Simulation summary

Formula  Case  Method  Remark  Binding energy of the occupied level numbered 10 from the HOMO, degenerate sets counted once [eV]  Binding energy of the occupied level numbered 11 from the HOMO, degenerate sets counted once [eV]  Binding energy of the occupied level numbered 12 from the HOMO, degenerate sets counted once [eV]  Binding energy of the occupied level numbered 13 from the HOMO, degenerate sets counted once [eV]
gaseous SiF2ClBr  name: bromochlorodifluorosilane  G0W0@ωB97X-D3(BJ)//ωB97X-D3(BJ)  not checked against measurements  20.1  25.2  26.5  38.4